First-principles data

According to r2SCAN, the titanium molybdenum aluminum silicide TiMoAl2Si2 (Amm2) has a shear modulus of 113 GPa and a Young's modulus of 270 GPa.